Computed values

CdZnGe2Sb4 [I-4] was studied in r²SCAN+rVV10, where its shear modulus equals 27 GPa and its Young's modulus equals 69 GPa.
Within r²SCAN+U, V6O13 [Cm] is found to have a shear modulus of 72 GPa and a Young's modulus of 190 GPa.